Simulation summary

When the reaction Ti(CH3)Cl3(g) + Si2H6(g) → Ti(SiH3)(CH3)Cl2(g) + SiH3Cl(g) is calculated with PBE0-D3(BJ)//ωB97X-D3(BJ) (remark: not checked against measurements), the enthalpy barrier at 298 K with respect to the free reactants on the singlet potential energy surface is 158.1 kJ/mol.